HfSnS4, sheet by revTPSS => conduction band minimum below the vacuum level 6.2 eV
ZnBi2Te4, sheet by HSE06 => conduction band minimum below the vacuum level 4.3 eV